Crystal & Symmetry & Case & Functional & Remark & Result \\
\hline
ClV⁺ in 3C-SiC at (0, 0, +1)% strain, 0.8% ¹³C and 3.2% ²⁹Si & - & - & VASP (PBE) and PyCCE & - & isotropic part of the ¹³C hyperfine tensor at C1 36.1 MHz; number of nuclear memories per center 0.381; Ramsey dephasing time 2.71 µs \\
PbGeS2 & P1 & - & r2SCAN+rVV10 & - & average volume per atom 24.1 Å³ per atom \\
GaSb containing 10^19.6 Zn atoms/cm³, grown at 600 °C and anion richness 0.5 (0 = anion-poor, 1 = anion-rich) & - & - & HSE (33% exact exchange) defect energies in mass action & - & log10 hole carrier concentration (cm-3) 19.60; log₁₀(compensating charge density/cm⁻³) 13.77; thermodynamic supersaturation -0.435 eV \\
NpOSe & P4/nmm, tetragonal & - & r2SCAN meta-GGA & - & ΔHf -2.74 eV atom⁻¹ \\
Ni₂Al₂Si & P3̄m1, trigonal & (011̄1) surface plane & learned potential, on a structure that it relaxed and DFT didn't & - & adsorption energy of atomic carbon with the structure optimized and evaluated by a machine-learning potential 2.91 eV; adsorption energy of atomic oxygen with the structure optimized and evaluated by a machine-learning potential -0.39 eV; E_ads(C) − E_ads(O) (MLIP relaxation and energies) 3.30 eV \\
Na₃TaI₂F₆ & P3̄, trigonal & - & r2SCAN meta-GGA & - & density 3.97 g/cm^3; formation energy with respect to competing phases 24 meV/atom; crystal binding energy relative to isolated atoms 4.37 eV atom⁻¹ \\
LiAs₄O₆I & P6/mmm, hexagonal & - & r2SCAN+rVV10 & - & total magnetic moment per atom 0.00 μB/atom \\
MgH₂F₄ & Fdd2, orthorhombic & (111) surface plane & r2SCAN+rVV10 & - & specific surface energy 0.31 J m⁻² \\
Ba2InN & Cmcm & - & HSE06 hybrid DFT & - & calculated band gap 0.00 eV \\
tantalum-doped WS₂ with a dopant concentration of 10^20.6 cm⁻³, annealed at 425 °C after growth at 1100 °C, an anion share of 0.8 and a hydrogen partial pressure of 10^−3.5 bar & - & - & VASP (PBEsol) & hydrogen from H2 or its compound with the anion, whichever gives it the lower chemical potential; an upper limit & log₁₀(compensating charge density/cm⁻³) 12 \\
NaMgVO₄ & Cmcm, orthorhombic & - & NEVPT2 & - & position of the ³T_2(³F) band of Ni²⁺ 0.81 eV; Ni²⁺ ³T_1(F) absorption band energy 1.48 eV; Ni²⁺ ³A_2 → ³T_1(P) transition energy 3.15 eV \\
NaBaScGe₂O₇ & P1̄, triclinic & - & r2SCAN meta-GGA & - & density 4.48 g/cm^3; crystal binding energy relative to isolated atoms 5.47 eV atom⁻¹ \\
CaV₂O₆ & C2/m, monoclinic & - & evGW0 & - & calculated band gap 5.70 eV \\
Th₄CN₃ & Pm3̄m, cubic & - & r2SCAN meta-GGA & - & average volume per atom 17.8 Å³ per atom \\
K₃W₂Co₄As₆ & I4/mmm, tetragonal & (001) surface plane, no spin & r2SCAN meta-GGA & - & specific surface energy 0.40 J m⁻² \\
Mg3Zr & Fm-3m & - & r2SCAN meta-GGA & - & total magnetic moment per atom 0.00 μB/atom \\
Si–Si(CH₂)(O) dimer capped with H on the left and OCH₃ on the right at a strain of −0.5% & - & - & Quantum ESPRESSO (PBE, equivalent core) & - & oxygen 1s binding-energy shift ΔEB 0.61 eV; 2p core-level shift (CLS) of the left silicon atom 0.33 eV \\
Si: the Si(001) surface with 1 As, 2 B and 1 H added, structure cdbd0b & - & - & our DFT code (PBEsol) & - & E − E_start -2.33 eV \\
LuCCl & C2/m, monoclinic & compare: mixture & DFT (PBE) & - & DFT-PBE atomic volume 20.91 Å³ per atom; energy of formation calculated with the PBE functional -1.199 eV atom⁻¹ \\
CaYGe₃ & Cmcm, orthorhombic & - & r2SCAN meta-GGA & - & average volume per atom 22.6 Å³ per atom \\
Pb₃ZnGe₄SiO₁₄ & P3, trigonal & - & r2SCAN meta-GGA & - & density 6.63 g/cm^3; crystal binding energy relative to isolated atoms 4.86 eV atom⁻¹ \\
Mn₄CoSb₄ & Pmm2, orthorhombic & - & r2SCAN meta-GGA & - & total magnetic moment per atom 1.78 μB/atom \\
ThNiSn & Pnma & - & r2SCAN meta-GGA & - & density 10.35 g/cm^3; formation energy with respect to competing phases 145 meV/atom; crystal binding energy relative to isolated atoms 5.21 eV atom⁻¹; Fermi-level density of states 0.36 per eV per atom \\
La3Ge & Pm-3m & (100) surface & DFT (PBE) & perhaps lowered by a distortion & specific surface energy 0.66 J m⁻² \\